First-principles data

Q: What does HSE06 give for S1 Se1 Zr1 [Imma]?
A: The ΔE_f is -1.64 eV atom⁻¹.

Q: What does MACE-MPA-0 (machine-learned potential) give for a neutral vacancy on the selenium sublattice (V_Se) (site 2 of 3) in Cd2 Hg2 S1 Se3 [P3m1] (pure-element reservoirs, 32-atom supercell)?
A: The E_form is 1.74 eV.